Calculated properties

Within LAK on r2SCAN geometries, an In atom (bonded to 5 O at 2.08 to 2.29 Å) in amorphous multicomponent oxide with In, Ga and Zn cations in a mole ratio of 1:4:1 (defect-free, melt-quenched sample 5) (remark: such values missed their lab check, which had only other elements; a learned potential made the glass) is found to have a C_Q(¹¹⁵In) of -264 MHz.
Within LAK on r2SCAN geometries, an In atom (bonded to 5 O; 2.63 Å from the defect) at an O vacancy (charge +2; the missing O was bonded to 3 In and 1 Ga; nearest metals Ga at 2.3 Å, In at 2.6 Å, In at 2.6 Å, In at 2.6 Å and Zn at 2.7 Å) in amorphous multicomponent oxide with In, Ga and Zn cations in a mole ratio of 4:1:1 (remark: such values missed their lab check, which had only other elements; a learned potential made the glass) is found to have a C_Q(¹¹⁵In) of 265 MHz.
An In atom (bonded to 5 O; 2.40 Å from the defect) at an O vacancy with one H 3.2 Å away (charge -1; as H on metal; the missing O was bonded to 4 In; the metals nearest to the vacant site are In at 1.8 Å, In at 1.8 Å, In at 2.4 Å, In at 3.8 Å and In at 3.8 Å) in amorphous In-Ga-O with In:Ga = 3:1 was studied in LAK on r2SCAN geometries (remark: such values missed their lab check, which had only other elements; a learned potential made the glass; metals trap two of the electrons, and in HSE06 such forms are almost never as stable as charge +1; the sign means little, as η is near 1), where its C_Q(¹¹⁵In) equals 232 MHz.
Within LAK on r2SCAN geometries, an In atom (bonded to 6 O; 3.81 Å from the defect) at interstitial H (charge -1; as H on metal; nearest metals Zn at 1.7 Å, Zn at 2.0 Å, In at 2.0 Å, In at 2.8 Å and Zn at 3.3 Å) in amorphous In-Zn-O with In:Zn = 1:2 (remark: such values missed their lab check, which had only other elements; a learned potential made the glass; it may ionize in a larger cell; usually not the lowest form at this charge) is found to have a C_Q(¹¹⁵In) of -123 MHz.